Calculated properties

Sr5B4TeO14 (P4/mnc) | r2SCAN shifted to the HSE06 gap | refractive index at long wavelengths 1.74 | electronic permittivity 3.01 | refractive index at 589 nm 1.75 | birefringence at long wavelengths 0.043 | birefringence at 589 nm 0.046 | Abbe number 57
C12H11N3O7 (P-1) | r2SCAN+rVV10 shifted to the HSE06 gap | refractive index at long wavelengths 1.83 | electronic permittivity 3.34 | refractive index at 589 nm 1.91 | birefringence at long wavelengths 0.397 | birefringence at 589 nm 0.493 | Abbe number 12
lanthanum silver sulfide La5AgS8 (I-4) | r2SCAN shifted to the HSE06 gap | refractive index at long wavelengths 2.65 | electronic permittivity 7.05 | refractive index at 589 nm 2.86 | birefringence at long wavelengths 0.009 | birefringence at 589 nm 0.025 | onset of direct absorption at 1 per μm 2.86 eV
Cu3O2(PO4) (Cmc21) | r2SCAN shifted to the HSE06 gap | refractive index at long wavelengths 2.23 | electronic permittivity 4.99 | refractive index at 589 nm 2.52 | birefringence at long wavelengths 0.421 | birefringence at 589 nm 0.537 | onset of direct absorption at 1 per μm 2.66 eV
cesium protactinium neptunium oxide Cs2PaNp3O12 (P-1) | r2SCAN shifted to the HSE06 gap | refractive index at long wavelengths 1.96 | electronic permittivity 3.85 | refractive index at 589 nm 2.02 | birefringence at long wavelengths 0.016 | birefringence at 589 nm 0.026 | Abbe number 22
RbMgAsI6 (P312) | r2SCAN+rVV10 shifted to the HSE06 gap | refractive index at long wavelengths 2.25 | electronic permittivity 5.08 | refractive index at 589 nm 2.46 | birefringence at long wavelengths 0.073 | birefringence at 589 nm 0.120 | Abbe number 6.9
Cs3Ca2I2Cl5 (I4/mmm) | r2SCAN shifted to the HSE06 gap with spin–orbit coupling | refractive index at long wavelengths 1.72 | electronic permittivity 2.94 | refractive index at 589 nm 1.74 | birefringence at long wavelengths 0.017 | birefringence at 589 nm 0.020 | Abbe number 36
alpha-NaCoPO4 | r2SCAN+U shifted to the HSE06 gap | refractive index at long wavelengths 1.69 | electronic permittivity 2.86 | refractive index at 589 nm 1.71 | birefringence at long wavelengths 0.016 | birefringence at 589 nm 0.018 | Abbe number 56
BaPb4Cl10 (R-3m) | r2SCAN shifted to the HSE06 gap with spin–orbit coupling | refractive index at long wavelengths 2.05 | electronic permittivity 4.20 | refractive index at 589 nm 2.13 | birefringence at long wavelengths 0.002 | birefringence at 589 nm 0.001 | Abbe number 19
V4O5F7 (P1) | r2SCAN+U shifted to the HSE06 gap | refractive index at long wavelengths 2.00 | electronic permittivity 3.99 | refractive index at 589 nm 2.12 | birefringence at long wavelengths 0.222 | birefringence at 589 nm 0.235 | Abbe number 8.4
rubidium lanthanum bismuth telluride Rb2LaBiTe4 (P2/m) | r2SCAN+rVV10 shifted to the HSE06 gap | refractive index at long wavelengths 2.78 | electronic permittivity 7.75 | refractive index at 589 nm 3.32 | birefringence at long wavelengths 0.291 | birefringence at 589 nm 0.646 | onset of direct absorption at 1 per μm 2.34 eV
barium tin niobium oxide Ba3SnNb2O9 (P-3m1) | r2SCAN shifted to the HSE06 gap | refractive index at long wavelengths 2.30 | electronic permittivity 5.29 | refractive index at 589 nm 2.54 | birefringence at long wavelengths 0.058 | birefringence at 589 nm 0.021 | onset of direct absorption at 1 per μm 2.17 eV
HgGeS (P3m1) | r2SCAN+rVV10 shifted to the HSE06 gap | refractive index at long wavelengths 3.42 | electronic permittivity 11.7 | refractive index at 589 nm 3.89 | birefringence at long wavelengths 0.272 | birefringence at 589 nm 0.413 | onset of direct absorption at 1 per μm 1.74 eV
Zn2(TeO3)Br2 (Pccn) | r2SCAN+rVV10 shifted to the HSE06 gap | refractive index at long wavelengths 1.95 | electronic permittivity 3.80 | refractive index at 589 nm 2.00 | birefringence at long wavelengths 0.036 | birefringence at 589 nm 0.041 | Abbe number 24
Ba5ZrN4F2 (Amm2) | r2SCAN shifted to the HSE06 gap | refractive index at long wavelengths 2.32 | electronic permittivity 5.39 | refractive index at 589 nm 2.57 | birefringence at long wavelengths 0.062 | birefringence at 589 nm 0.221 | onset of direct absorption at 1 per μm 2.18 eV
Cs2KMg2H7 (I4/mmm) | r2SCAN shifted to the HSE06 gap | refractive index at long wavelengths 1.82 | electronic permittivity 3.31 | refractive index at 589 nm 1.87 | birefringence at long wavelengths 0.017 | birefringence at 589 nm 0.018 | Abbe number 22